DFT results

Ta$_{2}$CN(1 1 0) surface (#36), 12.4 Å film by r2SCAN -> electron work function 2.95 eV